DFT results

Cd2ZnS3 [Cmc21] | r2SCAN+rVV10 | minimum energy separation to the next conduction band for states near the CBM 1.28 eV | m*e along the lightest axis 0.17 m_0 | heaviest principal electron mass 0.18 m_0 | absolute CBM offset between spin channels 0.00 eV | energy separation to the next conduction band at the CBM 1.36 eV | closest approach in energy of the top valence band to the next lower band around the VBM 0.00 eV